Simulation summary

1. Ta10W [C2/m], (001) surface, 18.5 Å film: HSE03 density of states within about 0.2 eV of the Fermi level 1.052 states/eV per atom
2. Pt6Ni5P [Immm], (010) surface, 10.4 Å film: GGA-PBEsol work function 5.47 eV
3. BaSr₂Mg₂In₂ [#166], (11-20) surface, thickness t = 13.0 Å: r²SCAN+SOC work function 3.12 eV
4. ordered InSe₀.₇₅S₀.₂₅, Ga_In (site 1 of 4) in a sheet, doped with 12.5% gallium: r²SCAN calculated widest gap near the Fermi level 1.984 eV, calculated gap between filled and empty levels 1.984 eV
5. ordered Ga₀.₅Al₀.₅As₀.₅Sb₀.₅ [#26], (110) surface, thickness t = 14.4 Å: WC ionization potential 4.74 eV
6. ordered Sr₂Si₀.₇₅Ge₀.₂₅O₄ [#1]: HSE energy of formation -3.02 eV per atom
7. HgZn₂S₃ [#160], Al_Zn (site 1 of 2), site fraction 1/8: MACE-MPA-0+D3(BJ) (machine-learned potential) substitution energy -0.49 eV
8. AgSbS₃ [#12]: HSE (remark: doubtful: it includes the strain energy of another functional's geometry) energy of formation -0.05 eV per atom
9. A15 Mo3Pt [Pm-3n], Co substituting for Pt, 1 in 8: r²SCAN density of states within about 0.4 eV of the Fermi level 0.962 states/eV per atom, spin polarisation near the Fermi level -6.73 %, net spin moment of the cell 2.858 μB, largest spin moment on one atom 1.864 μB
10. ordered Mg₀.₈Zn₀.₂S₀.₂Te₀.₂Se₀.₆ [#1]: HSE median energy of the optical transitions 6.918 eV, energy of mixing from Mg4ZnSSe4 and Mg4ZnSTe4 in the P1 structure 14.95 meV/atom
11. Mo₂CrRuN₄ [#156]: r²SCAN density of states within about 0.4 eV of the Fermi level 0.628 states/eV per atom
12. TaRuRh₂ [#123], Ir_Ru, site fraction 1/8: r²SCAN+SOC density of states within about 0.4 eV of the Fermi level 0.700 states/eV per atom